With r2SCAN+U, we obtain for RhCuAsO$_6$ (Cc) a mean Bader basin volume (Cu) of 9.3 Å³, a mean Bader basin volume (Rh) of 10.3 Å³, a mean Bader basin volume (As) of 5.9 Å³ and a mean Bader basin volume (O) of 11.2 Å³.